Simulation summary

crystal, symmetry, functional, result
orthorhombic Rb₂Pd₃S₄ (rubidium palladium sulfide), Fmmm, HSE06, calculated energy gap 2.20 eV
tetragonal Rh-Zn-Al compound RhZnAl, I4mm, PBEsol, volumetric mass density 7.98 g/cm³; energy relative to the most stable decomposition products 156 meV per atom; DOS at the Fermi level 0.73 per eV per atom